DFT results

Formula & System & Method & Remark & Kinematic threshold energy E$_{th}$ of incident H ions for any lasting lattice damage [eV] & Kinematic threshold energy E$_{th}$ of incident He ions for any lasting lattice damage [eV] & Kinematic threshold energy E$_{th}$ of incident B ions for any lasting lattice damage [eV] & Kinematic threshold energy E$_{th}$ of incident F ions for any lasting lattice damage [eV] & Kinematic threshold energy E$_{th}$ of incident Ar ions for any lasting lattice damage [eV] & Kinematic threshold energy E$_{th}$ of incident As ions for any lasting lattice damage [eV] \\
\hline
WSe$_2$ & primary W recoil, 2H polytype, 6-fold Se-coordinated, 150-atom supercell at 0 K, r2SCAN+rVV10 lattice constants, recoil along [-0.32 1 -0.68 -0.47], 16° from the nearest bond direction, impact parameter 0.7 Å to the Se atom 2.4 Å ahead & r2SCAN molecular dynamics & not checked against measurements; the damage lies in a narrow window, as a stronger kick left none; from the kinematics of one head-on collision with a free atom & 1310 & 340 & 135 & 83.6 & 48.4 & 34.5 \\